Simulation summary

(111)-oriented cubic CdF2 surface, 6.2 Å film; revTPSS (remark: doubtful: it includes the strain energy of another functional's geometry); surface energy 0.32 J/m^2